Cu2SiSrTe4 [I222]
functional: DFT-LDA
atomic volume: 26 Å³/atom